Within HSE06 on r2SCAN+rVV10 geometries, wurtzite AlN doped with Zr (6.25% of cation sites), charge-compensated by cation vacancies (2.08% of cation sites) ((0001) epitaxial film, biaxial strain of 0%, alloy modelled by one Al44Zr3N48 SQS, spatially uniform P reversal passing through hexagonal BN-like layers) (remark: not checked against measurements) is found to have a polarisation switching barrier of 324.9 meV per formula unit.

Within r2SCAN + one-dimensional multiphonon theory with HSE06 coupling, a Zn substitutional neighboring C in an interstitial position in Si (spin-polarized, total moment 1 μB at charge state +1 and 0 μB at charge state 0) (remark: it has rearranged away from the named sites; the same atoms are lower as another defect; such values missed their lab check badly, and real capture can be far faster) is found to have a direct non-radiative multiphonon capture cross-section for holes at 300 K, defect initially in charge state 0 of 1.4e-16 cm².

the layered Ruddlesden-Popper perovskite Ba5Sn4O13 (stress-free, space group I4/mmm, the ideal Ruddlesden-Popper cell's axes a ≤ b, single domain at 0 K and fixed strain) was studied in PBEsol (remark: not checked against measurements; its symmetry isn't settled), where its secant permittivity along b between ±1 MV/cm equals 22.2, its P(1 MV/cm) − P(0) along b equals 1.88 μC cm⁻² and its volumetric capacitive energy density at 1 MV cm⁻¹ along b equals 0.94 J/cm³.

Pt in an interstitial position in α-BeO was studied in HSE06, where its Pt–O nearest-neighbour bond length for charge +4 equals 1.94 Å, its Pt–O nearest-neighbour bond length for charge +3 equals 1.96 Å, its Pt–O nearest-neighbour bond length for charge +2 equals 1.89 Å, its Pt–O nearest-neighbour bond length for charge +1 equals 1.89 Å, its Pt–O nearest-neighbour bond length for charge 0 equals 1.90 Å and its Pt–Be nearest-neighbour bond length for charge -2 equals 1.99 Å.